First-principles data

## an adlayer of CN on Si-terminated TiSi(210) (axes b < c < a), 0.97 nm² cell
rev-vdW-DF2 results
eΦ at an adsorbate coverage of 4.1 per nm²: 6.21 eV
q_Bader per adsorbate (average, 4.1 nm⁻²): -0.94 e
eΦ at an adsorbate coverage of 6.2 per nm²: 6.21 eV
q_Bader per adsorbate (average, 6.2 nm⁻²): -1.04 e
eΦ at an adsorbate coverage of 8.2 per nm²: 6.72 eV
q_Bader per adsorbate (average, 8.2 nm⁻²): -1.00 e

## diamond-cubic germanium (Fd-3m), substitutional P next to substitutional P, in its lowest form at each charge
hybrid DFT (HSE06) results
remark: the pair may not be bound
relaxation volume in charge state +1 with the Fermi level at the valence band maximum: -4.1 Å3
relaxation volume (charge state +1, electron reservoir at the CBM): 4.0 Å3
dE_f/dε_∥ ((001) biaxial strain, tension positive, charge state +1, EF = E_VBM): 24 meV/%
minimum ∂E_form/∂ε over orientations, uniaxial tension along [110] with lateral relaxation, charge state +1, Fermi level at Ev: -24 meV/%
max. dE_f/dε over orientations (uniaxial stress ∥ [110], tensile ε > 0, q = +1, EF = E_VBM): 48 meV/%

## a free-standing (100) film of 6 cation layers cut from polar orthorhombic (Pca21) HfO2, polar axis c, at -1.5% biaxial strain, bare
one-shot HSE06 on r2SCAN+rVV10 orbitals and geometries results
remark: not checked against measurements; the k-mesh can miss a band edge
EA (bulk band edge, mean of both faces): 2.64 eV

## amorphous Al2O3 with 7.2 OH per nm², aniline adsorbed, 1.11 nm² cell, gas at 10 Pa
transition-state theory on ωB97M-V//r2SCAN+rVV10 results
remark: not checked against measurements; one patch of a glass that a learned potential made; the slab has a lower form
log10 θeq of the intact molecule at 250 °C, neglecting reactions: -0.3

## (Zn, Zr)-codoped w-Al0.75Sc0.25N with Zn on 8.33% and Zr on 8.33% of cation sites, stress-free, one quasi-random Al28Sc12Zr4Zn4N48 cell, single domain
DFT (PBEsol) results
remark: not checked against measurements
piezoelectric tensor component e33: 2.83 C/m²
piezoelectric tensor component e31: -0.75 C/m²
piezoelectric tensor component e15: -0.28 C/m²
thin-film piezoelectric stress constant e31,f (clamped): -2.80 C/m²

## amorphous In-Ga-Zn oxide (In:Ga:Zn = 1:4:1), Ga atom (bonded to 5 O; 3.35 Å from the defect) at an O vacancy (charge +2; the missing O was bonded to 1 In and 2 Ga; nearest metals Ga at 1.7 Å, Ga at 2.1 Å, In at 2.8 Å, Zn at 3.0 Å and Ga at 3.4 Å)
DFT (r2SCAN) results
remark: not checked against measurements; a learned potential made the glass; without the cell's charged background, about 0.2 eV higher per unit of positive charge; with the core hole its sign may differ
initial-state ΔBE(Ga 1s) vs. the Ga mean in the defect-free film: 0.40 eV
initial-state chemical shift of the Ga 1s XPS binding energy from the same atom's defect-free value: 0.30 eV

## hexagonal MoP (molybdenum phosphide) (P-6m2), isolated 1.78 nm thick (11-20) slab, 11 atomic layers
RPBE on rescaled r2SCAN geometries results
remark: not checked against measurements
E − E_bulk per atom at 0 K: 0.227 eV/atom
energy relative to bulk, normalised to the nominal surface area (T = 0 K): 2.21 J m-2

## aqueous [NbO(NH3)(OH)3(H2O)], octahedral, singlet
ωB97M-V/SMD//B3LYP-D4 with 12 explicit outer waters results
net IAO charge on the outer-sphere waters: 0.07 e

## gaseous WOCl3⁻, triplet, anion of: trichlorooxotungsten
ωB97X-D3(BJ) results
widest Cl–W–O angle: 121 degrees

## gaseous SnMe3(SMe), name: (methanethiolato)trimethyltin
B2GP-PLYP-D3(BJ)//ωB97X-D3(BJ) results
remark: not checked against measurements; the ion is at best metastable
electron affinity E(optimized neutral) − E(optimized anion): -0.15 eV
E(neutral) − E(anion) at the anion's equilibrium geometry: 1.28 eV

## amorphous SiO2 with 4.1 F per nm², reaction RuO4 → RuO4 (which only trades O with the surface, and is left with no bond to it), 1.45 nm² cell, gas at 10 Pa
transition-state theory on HSE06-D3(BJ)//r2SCAN+rVV10 results
remark: r2SCAN+rVV10 missed its lab check on sticking probabilities; a product has no bond to the surface, and might desorb; one patch of a glass that a learned potential made; other bonds change too; the slab has a lower form; with estimated vibrations
common logarithm of the rate coefficient for the reverse process (per second) at 250 °C: -10.8

## the aqueous equilibrium [CoCl(H2O)5]²⁺ ⇌ [CoCl(OH)(H2O)4]⁺ + H⁺
PBE0-D3(BJ)/SMD//B3LYP-D4 with 12 explicit outer waters results
remark: the same calculation in ωB97M-V/SMD missed its lab check; the method's mean absolute error on like measurements is 2.2 log units; a species may have a lower form
acid ionization constant (pK_a) at 25 °C: 2.2